Calculations on Mg2Cd4Y3Ag3 [Imm2, orthorhombic] with r²SCAN+SOC yield a density of electronic states g(E) within roughly 0.4 eV on either side of the Fermi level of 0.399 states/eV per atom.
With r²SCAN+rVV10+SOC, we obtain for neutral antisite Mg on the Ca sublattice (MgCa) in Ca2MgGa3Al4 [P-4m2, tetragonal] (periodic cell with 30 atoms) a density of electronic states g(E) within roughly 0.4 eV on either side of the Fermi level of 0.260 states/eV per atom.
With DFT (r2SCAN), we obtain for a neutral vacant Ca site (VCa) in CaLaNi4In2 [Pmm2, orthorhombic] (periodic cell with 32 atoms) a density of electronic states g(E) within roughly 0.4 eV on either side of the Fermi level of 0.761 states/eV per atom.
With optPBE-vdW, we obtain for WMo4Ge10 [Fmmm, orthorhombic] a density of electronic states g(E) within roughly 0.4 eV on either side of the Fermi level of 0.259 states/eV per atom.
With DFT (r2SCAN), we obtain for Ca substituting for La in SrLaAuIn [F-43m] (1 in 8) a density of electronic states g(E) within roughly 0.4 eV on either side of the Fermi level of 0.637 states/eV per atom.
With r²SCAN+D3(BJ)-ATM, we obtain for Si incorporated on the Ga sublattice (SiGa) (5-fold site) in La2Rh4Ga3Al [C222, orthorhombic] (1 out of 9) a density of electronic states g(E) within roughly 0.4 eV on either side of the Fermi level of 0.518 states/eV per atom.
Calculations on Zn incorporated on the Sn sublattice (ZnSn) in Zr5SnSb2 [C2/c, monoclinic] (1 out of 4) with N12 yield a density of electronic states g(E) within roughly 0.4 eV on either side of the Fermi level of 0.792 states/eV per atom.
Calculations on α-Sr2VO4 with r²SCAN+rVV10 yield a density of electronic states g(E) within roughly 0.4 eV on either side of the Fermi level of 0.266 states/eV per atom, a spin polarisation in the vicinity of the Fermi level of 94.72 % and a largest atomic spin magnetic moment of 0.856 μ_B.
With DFT (r2SCAN), we obtain for a neutral vacant In site (VIn) (next to 6 In, 7 La and 1 Y) in La5YIn6 [C2/m, monoclinic] (periodic cell with 24 atoms) a density of electronic states g(E) within roughly 0.4 eV on either side of the Fermi level of 0.725 states/eV per atom.
Calculations on neutral antisite Pd on the Co sublattice (PdCo) in Co3PdNi3 [R3, rhombohedral] (periodic cell with 28 atoms) with SOGGA yield a density of electronic states g(E) within roughly 0.4 eV on either side of the Fermi level of 1.175 states/eV per atom, a spin polarisation in the vicinity of the Fermi level of -65.73 %, a total magnetic moment per cell of 28.31 μ_B and a largest atomic spin magnetic moment of 1.769 μ_B.
Calculations on Cr incorporated on the Ru sublattice (CrRu) in Ru2B3 [P63/mmc, hexagonal] (1 out of 16) with AM05 yield a density of electronic states g(E) within roughly 0.4 eV on either side of the Fermi level of 0.231 states/eV per atom.
Calculations on TaPt2 [I4/mmm, tetragonal] with DFT (PBEsol) yield a density of electronic states g(E) within roughly 0.4 eV on either side of the Fermi level of 0.398 states/eV per atom.
Calculations on a neutral B interstitial (B_{i}) in LiBa3Ta2O9 [P-3m1, trigonal] (periodic cell with 30 atoms) with hybrid DFT (HSE06) yield a density of electronic states g(E) within roughly 0.4 eV on either side of the Fermi level of 0.060 states/eV per atom.
Calculations on substitutional Re (ReAg) in Ag (1 out of 27) with AM05 (remark: doubtful) yield a density of electronic states g(E) within roughly 0.4 eV on either side of the Fermi level of 0.377 states/eV per atom, a total magnetic moment per cell of 2.412 μ_B and a largest atomic spin magnetic moment of 1.826 μ_B.
Calculations on a neutral vacant Si site (VSi) (next to 1 Ge, 2 Si and 1 Sn) in Si4GeSn3 [Cmm2, orthorhombic] (periodic cell with 32 atoms) with DFT (PBEsol) yield a density of electronic states g(E) within roughly 0.4 eV on either side of the Fermi level of 0.237 states/eV per atom.
Calculations on TiSn4Se10 [C2/m, monoclinic] with rVV10 yield a density of electronic states g(E) within roughly 0.4 eV on either side of the Fermi level of 0.331 states/eV per atom, a shear modulus (VRH average) of 15.48 GPa, a Young's modulus (Voigt–Reuss–Hill average) of 40.62 GPa and an isotropic Poisson ratio (VRH) of 0.312.
With r²SCAN+D3(BJ), we obtain for Ta10Ge5Si [F222] a density of electronic states g(E) within roughly 0.4 eV on either side of the Fermi level of 0.348 states/eV per atom.
With GAM, we obtain for a neutral Pt-on-Ta antisite (site 1 of 2) in TaPt [Pmma] (24-atom cell) a density of electronic states g(E) within roughly 0.4 eV on either side of the Fermi level of 0.674 states/eV per atom.
With DFT (r2SCAN), we obtain for NiPd3Au3Al [C2/c] (remark: doubtful: the average over energy may be far from the value at the Fermi level itself, and can even change the other way) a density of electronic states g(E) within roughly 0.4 eV on either side of the Fermi level of 0.482 states/eV per atom.
With r²SCAN+SOC, we obtain for ZrMo2N3 [P63/mcm, hexagonal] a density of electronic states g(E) within roughly 0.4 eV on either side of the Fermi level of 0.461 states/eV per atom.
Calculations on Sc2ZnAl3 [Pmm2, orthorhombic] with DFT-LDA (remark: doubtful) yield a density of electronic states g(E) within roughly 0.4 eV on either side of the Fermi level of 0.542 states/eV per atom.
With DFT (PBEsol), we obtain for a neutral vacant Au site (VAu) (site 2 of 3) in CrAu3 [I4/mmm, tetragonal] (periodic cell with 32 atoms) a density of electronic states g(E) within roughly 0.4 eV on either side of the Fermi level of 0.402 states/eV per atom, a total magnetic moment per cell of 0.000 μ_B and a largest atomic spin magnetic moment of 3.713 μ_B.
With rev-vdW-DF2, we obtain for Se incorporated on the P sublattice (SeP) (site 1 of 3) in W2P3 [C2/m, monoclinic] (1 out of 18) a density of electronic states g(E) within roughly 0.4 eV on either side of the Fermi level of 0.363 states/eV per atom.
Calculations on Pd4SeS7 [P3m1, trigonal] with rev-vdW-DF2 yield a density of electronic states g(E) within roughly 0.4 eV on either side of the Fermi level of 0.337 states/eV per atom.
With MS-B86bl, we obtain for Ir incorporated on the Sr sublattice (IrSr) in tetragonal SrCuO2 (1 out of 8) a density of electronic states g(E) within roughly 0.4 eV on either side of the Fermi level of 0.157 states/eV per atom.
Calculations on TaNb4VN6 [R3, rhombohedral] with hybrid DFT (HSE06) yield a density of electronic states g(E) within roughly 0.4 eV on either side of the Fermi level of 0.149 states/eV per atom.
With N12, we obtain for neutral antisite Co on the Ni sublattice (CoNi) in Zr4CoNi [I422, tetragonal] (periodic cell with 24 atoms) a density of electronic states g(E) within roughly 0.4 eV on either side of the Fermi level of 1.260 states/eV per atom.
With DFT (r2SCAN), we obtain for Nb incorporated on the Ta sublattice (NbTa) in MgTa2Pd9 [P4/mmm, tetragonal] (1 out of 8) a density of electronic states g(E) within roughly 0.4 eV on either side of the Fermi level of 0.477 states/eV per atom.
Calculations on a neutral vacant Al site (VAl) (4-fold site) in NiZn2Al6 [P31m, trigonal] (periodic cell with 27 atoms) with hybrid DFT (HSE06) yield a density of electronic states g(E) within roughly 0.4 eV on either side of the Fermi level of 0.315 states/eV per atom.
Calculations on Ti8CoIr7Rh8 [P2, monoclinic] with DFT (PBEsol) yield a density of electronic states g(E) within roughly 0.4 eV on either side of the Fermi level of 0.717 states/eV per atom and an excess enthalpy over a mechanical mixture of P2/c TiIrRh and P2/c TiCoRh of 2.921 meV atom⁻¹.
Calculations on Cd incorporated on the Mg sublattice (CdMg) in Ba3Mg2Al7 [C2/m, monoclinic] (1 out of 6) with AM05 yield a density of electronic states g(E) within roughly 0.4 eV on either side of the Fermi level of 0.440 states/eV per atom.
With DFT-LDA, we obtain for neutral antisite Zn on the Ga sublattice (ZnGa) in TiAuZnGa [Pmmm, orthorhombic] (periodic cell with 32 atoms) a density of electronic states g(E) within roughly 0.4 eV on either side of the Fermi level of 0.647 states/eV per atom.